- ordered Cs0.5Li0.5I (Immm, #71): DD-RSH-CAM calculated band gap 6.3 eV
- copper ruthenium bromide (Cu2RuBr6) (R-3, #148): TM (remark: doubtful: it includes the strain energy of another functional's geometry) E_form -0.4 eV/atom
- intermetallic Mn2FePd (Pmm2, #25), at a pressure of 4 GPa: DFT-r2SCAN (remark: doubtful: the cells may be in different spin or electronic states, so their differences needn't come from the stated change) electronic density of states near the Fermi level (within about 0.2 eV) 0.602 states/eV per atom, avg. Fermi velocity v_F 3.739 10⁵ m/s
- In6P3As2Sb (Pmm2, #25): GFN1-xTB (tight binding) atomic volume 28 Å³ per atom
- intermetallic ZrRhBi (F-43m, #216): DFT-r2SCAN lowest ω_opt(Γ) (< 0 if imaginary) 158.7 cm^-1, average lattice thermal conductivity at room temperature 12.95 W/m-K, directionally averaged lattice thermal conductivity at room temperature without isotope scattering 13.11 W/m-K
- Sn3Ge3Si4 (R3m): DFT-r2SCAN length of lattice vector a 4.135 angstrom, c lattice constant 50.80 angstrom, density 4.545 g/cm3, nearest-neighbor distance averaged over all atoms 2.459 angstrom
- AuAsO4 (C2/c, #15): rVV10 (remark: doubtful: it relaxed to a cell whose proportions differ from the given one's by over 8%) atomic volume 15 Å³ per atom
- ordered InSe0.25S0.75 (Pm, #6): vdW-DF-C09 mixing energy relative to InS and InSe in the R-3m structure 3.667 meV atom⁻¹
- gallium aluminum arsenide (GaAl2As3) (Immm, #71): DFT (LDA) E_form -0.2 eV/atom
- intermetallic SrMg5 (F-43m, #216): DFT (LDA) atomic volume 26 Å³ per atom
- Ga5Al2SbAs6 (R3m, #160), under uniaxial strain of +1% in the [11-20] direction: DFT-PBEsol mean transverse strain ε_trans -0.251 %
- intermetallic VAu (P4/mmm, #123): DFT-PBEsol θ_D from the mean sound velocity 320.6 K
- Ba2Sr2P2O (I4/mmm, #139): WC (remark: doubtful: it includes the strain energy of another functional's geometry) E_form -1.6 eV/atom
- zinc-blende AlP (F-43m), +1% biaxial strain in the (110) plane: HSE06+BSE index of refraction n at a wavelength of 589 nm accounting for electron-hole attraction 3.126 [measured: unstrained AlP (F-43m): refractive index = 3.027]
- RuAl5 (P2/m): DFT-r2SCAN average nearest-neighbor distance at the 12-coordinate Ru site 2.727 angstrom
- Pb2GeSSe2 (I4mm): MACE-MPA-0 (machine-learned potential) lowest ω_opt(Γ) (< 0 if imaginary) -82.71 cm^-1
- ScY2N3 (Immm): DFT (LDA) (remark: doubtful: it includes the strain energy of another functional's geometry) E_form -2.1 eV/atom
- LaAgAlIn (F-43m): DFT-PBEsol lowest ω_opt(Γ) (< 0 if imaginary) 96.06 cm^-1
- zirconium tin oxide (ZrSnO4) (I-4m2, #119), +2.4% biaxial strain parallel to (001): DFT-r2SCAN lowest ω_opt(Γ) (< 0 if imaginary) 141.2 cm^-1, average lattice thermal conductivity at room temperature 18.87 W/m-K, lattice contribution to the thermal conductivity normal to the c axis at room temperature 22.00 W/m-K, directionally averaged lattice thermal conductivity at room temperature without isotope scattering 19.23 W/m-K
- zirconium vanadium carbide (Zr5VC6) (P-3m1, #164): PET-OMat-S (machine-learned potential) (remark: without LO-TO splitting) ω_max(Γ) 661 cm^-1
- BeCd2STe2 (Cm, #8): DFT-r2SCAN first-shell ⟨d⟩ at the Be site 2.064 angstrom
- LuSi2NbO8 (I-4m2, #119): sX-LDA calculated E_g^dir 4.332 eV
- Ga3Al3P4As2 (P3m1, #156): PET-OMat-S (machine-learned potential) (remark: without LO-TO splitting) ω_max(Γ) 449 cm^-1
- hexagonal GST-147, under uniaxial strain of +1.6% in the [1-100] direction: r2SCAN+rVV10 (remark: without LO-TO splitting) ω_max(Γ) 172 cm^-1
- wurtzite magnesium selenide (P63mc, #186), (0001)-plane biaxial strain: +2%, cell clamped out of plane: PBEsol+D3(BJ) calculated band gap 2.4 eV [measured: unstrained MgSe (zinc blende, F-43m): band gap = 4.05 eV (300 K)]
- rubidium potassium lithium selenide (RbKLi2Se2) (P4mm, #99): DFT (LDA) orientationally averaged effective hole mass (harmonic average) 0.840 m_0, modulus of rigidity (Hill average) 16.02 GPa, polycrystalline Young's modulus (Hill) 40.49 GPa, elastic modulus C11 56.07 GPa, elastic modulus C12 12.29 GPa
- In2Ga3As4Sb (R3m), -2% biaxial strain in the (0001) plane: DFT-r2SCAN length of lattice vector a 4.109 angstrom, c lattice constant 52.34 angstrom, density 5.601 g/cm3, nearest-neighbor distance averaged over all atoms 2.525 angstrom, shortest center-to-vertex distance in the Sb coordination polyhedron 2.648 angstrom, largest Sb–ligand distance in the first coordination shell 2.709 angstrom
- Na3In3Se4S2 (C2/m, #12): SOGGA11 mixing energy relative to NaInSe2 and NaInS2 in the P-3m1 structure 4.882 meV atom⁻¹
- ordered In0.5Ga0.5P (P3m1, #156), under uniaxial strain of -1.5% in the [1-100] direction: DSH calculated band gap 1.5 eV [measured: unstrained In0.5Ga0.5P (alloy, F-43m): band gap = 1.9 eV (298 K, direct, random alloy (disordered Ga/In))]
- Zr2NbC2N (P-3m1): MS2 atomic volume 12 Å³ per atom
- Be2Zn2Te3Se (C2, #5): PBEsol+D3 (remark: doubtful: it includes the strain energy of another functional's geometry) mixing energy relative to BeZnTe2 and BeZnSe2 in the I-42d structure 14.64 meV atom⁻¹
- potassium rubidium bismuth fluoride (K2RbBiF6) (R3, #146): DFT-r2SCAN mean electronic dielectric constant ε_∞ 2.111, static refractive index n(0) averaged over directions 1.453, birefringence n_∥ − n_⊥ relative to the optic axis -0.018